Calculated properties

According to DFT-r2SCAN, Mg3N2 (R-3c) has a volume of 12 Å³/atom.
At the DFT-r2SCAN level, FeLiS2 (R3) shows a volume of 24 Å³/atom.
At the DFT-r2SCAN level, Sr2BiTaO6 (I4/m) shows a volume of 15 Å³/atom.
According to DFT-HSE06, ordered TiNI0.5Cl0.5 (P21/m) has a calculated least direct gap of 0.27 eV.